Calculated properties

spinel TiS2 by DFT-HSE06 → calculated bandgap energy 0.25 eV; vs observed: TiS2 (C6 (CdI2 type), P-3m1): optical gap = 0.7 eV (298 K, near-stoichiometric, slightly Ti-rich)
LaY4Ag (P4/mmm) by HISS+SOC → calculated bandgap energy 0.00 eV
CaPdGe (P21/c), (010) surface, 5.7 Å film by DFT-PBEsol → calculated bandgap energy 0.00 eV
CsBeBr3 (Cmc21) by DFT-HSE06 → calculated bandgap energy 5.71 eV
SrNi2Ga2, (101) film, about 12 Å thick (on the ordered crystal's own axes), with Al for the outermost Ga by DFT-HSE06 → calculated bandgap energy 0.00 eV
Y3CuAl3Ge2 (P-62m), (10-10) surface, 6.0 Å film by DFT-HSE06 → calculated bandgap energy 0.00 eV
BaHgAsF (100) surface (P4/nmm), 8.9 Å slab by DFT-HSE06 → calculated bandgap energy 1.25 eV
ordered Sr0.5Ca0.5ZrO3 (Pmn21) by DD-r2SCANH → calculated bandgap energy 6.34 eV